hydroxylated (101) face of α-cristobalite SiO2 with 4.9 OH nm⁻² present as single silanols, band of the symmetric C-H stretch of CH3 bonded to C (mixed with the symmetric C-H stretch of CH2 bonded to C and N; 2 modes per cell) at the reacting site after the step O-SiMe3* + SiH2(NEt2)2 → O-SiH2(NEt2)* + SiMe3(NEt2) (earlier: SiMe3(NMe2) binds at O-H and loses NMe2 as HNMe2), in-plane cell area of 1.6 nm² | r²SCAN+rVV10 (remark: not checked against measurements; the product may have lower forms) | infrared intensity per cell for polarization perpendicular to the surface: 7.1 km/mol